Computed values

Task: estimate the r2SCAN+rVV10 result for F2 I4 Rb2 Ti1 (C2/m, No. 12).
Answer: shortest Ti–F distance 1.82 Å, shortest Ti–I distance 2.79 Å and shortest Rb–F distance 2.93 Å

Q: What does r2SCAN give for Ga1 Ge1 Y1 (P3m1, No. 156)?
A: The shortest Ga–Ge distance is 2.49 Å and the shortest Y–Ga distance is 2.94 Å.

Q: What does r2SCAN+U give for Sr3La2CoFe4O15 (R-3m)?
A: The shortest Fe–O distance is 1.91 Å, the shortest Co–O distance is 1.93 Å, the shortest La–O distance is 2.62 Å and the shortest Sr–O distance is 2.73 Å.

Q: What does r2SCAN+rVV10 give for Er1 Li3 Te6 Y2 (C2/m, No. 12)?
A: The shortest Li–Te distance is 3.02 Å, the shortest Er–Te distance is 3.05 Å and the shortest Y–Te distance is 3.07 Å.

Q: What does r2SCAN give for Sc3SnS6 (R-3)?
A: The shortest Sc–S distance is 2.52 Å and the shortest Sn–S distance is 2.54 Å.

Q: What does r2SCAN give for Pd1 Ti4 Zn1 (P4/mmm, No. 123)?
A: The shortest Ti–Zn distance is 2.73 Å and the shortest Ti–Pd distance is 2.74 Å.

Task: estimate the r2SCAN+U result for Ba2Co2AlF11 (P32).
Answer: shortest Al–F distance 1.74 Å, shortest Co–F distance 1.96 Å and shortest Ba–F distance 2.60 Å

Task: estimate the r2SCAN+rVV10 result for C<sub>2</sub>H<sub>8</sub>CoMoN<sub>2</sub>O<sub>4</sub> (P2<sub>1</sub>/c, No. 14).
Answer: shortest N–H distance 1.01 Å, shortest H–C distance 1.09 Å, shortest Mo–O distance 1.74 Å and shortest Co–O distance 2.03 Å

Q: What does r2SCAN give for Pt3 Ta1 (Pmmn, No. 59)?
A: The shortest Ta–Pt distance is 2.77 Å and the d<sub>NN</sub>(Pt–Pt) is 2.78 Å.

Q: What does r2SCAN give for Ce5 Gd2 O13 (R3m, No. 160)?
A: The shortest Gd–O distance is 2.14 Å and the shortest Ce–O distance is 2.29 Å.

Task: estimate the r2SCAN result for Ga3 Pd2 Sr3 (Cmcm, No. 63).
Answer: shortest Pd–Ga distance 2.55 Å, shortest Sr–Ga distance 3.18 Å and shortest Sr–Pd distance 3.25 Å

Q: What does r2SCAN+U+rVV10 give for Cl10 Mn1 Mo2 (P-1, No. 2)?
A: The shortest Mo–Cl distance is 2.25 Å and the shortest Mn–Cl distance is 2.33 Å.

Task: estimate the r2SCAN+rVV10 result for Cs2 Er2 S6 U1 (C2/m, No. 12).
Answer: shortest U–S distance 2.71 Å, shortest Er–S distance 2.72 Å and shortest Cs–S distance 3.48 Å

Task: estimate the r2SCAN result for Al1 Sc6 Zn3 (P2<sub>1</sub>/m, No. 11).
Answer: shortest Sc–Zn distance 2.76 Å, shortest Sc–Al distance 2.82 Å and d<sub>NN</sub>(Sc–Sc) 2.96 Å

Task: estimate the r2SCAN+rVV10 result for CuMnP2Se6 (C2).
Answer: shortest P–Se distance 2.19 Å, shortest Cu–Se distance 2.56 Å and shortest Mn–Se distance 2.64 Å

Task: estimate the r2SCAN+rVV10 result for Bi4 Ga3 In9 S24 (Pm, No. 6).
Answer: shortest Ga–S distance 2.24 Å, shortest In–S distance 2.41 Å and shortest Bi–S distance 2.65 Å

Q: What does r2SCAN+rVV10 give for Cs3Sn2Br3Cl4 (Immm)?
A: The shortest Sn–Cl distance is 2.73 Å, the shortest Sn–Br distance is 2.89 Å, the shortest Cs–Cl distance is 3.38 Å and the shortest Cs–Br distance is 3.69 Å.

Task: estimate the r2SCAN+rVV10 result for RbNaAgCl3 (P21/m).
Answer: shortest Ag–Cl distance 2.54 Å, shortest Na–Cl distance 2.69 Å and shortest Rb–Cl distance 3.19 Å

Task: estimate the r2SCAN result for Ag1 Be2 F8 Rb3 (P-3m1, No. 164).
Answer: shortest Be–F distance 1.51 Å, shortest Ag–F distance 2.42 Å and shortest Rb–F distance 2.68 Å

Q: What does r2SCAN+rVV10 give for C10H10N4O4S2 (P21/c)?
A: The shortest H–N distance is 1.02 Å, the shortest C–H distance is 1.08 Å, the shortest C–O distance is 1.26 Å, the shortest C–N distance is 1.32 Å, the d<sub>NN</sub>(C–C) is 1.33 Å and the shortest C–S distance is 1.73 Å.

Q: What does r2SCAN give for Pt3 Ru2 V3 (Immm, No. 71)?
A: The shortest V–Ru distance is 2.51 Å, the shortest V–Pt distance is 2.67 Å and the d<sub>NN</sub>(Pt–Pt) is 2.71 Å.

Task: estimate the r2SCAN result for disodium tetrafluoroberyllate (Na<sub>2</sub>BeF<sub>4</sub>) (P2<sub>1</sub>/c, No. 14).
Answer: shortest Be–F distance 1.53 Å and shortest Na–F distance 2.25 Å

Q: What does r2SCAN give for B1 Ir2 Mg2 (Cmmm, No. 65)?
A: The shortest Ir–B distance is 2.05 Å and the shortest Mg–B distance is 2.39 Å.

Task: estimate the r2SCAN result for F4 Hg1 K2 (Fdd2, No. 43).
Answer: shortest Hg–F distance 2.21 Å and shortest K–F distance 2.55 Å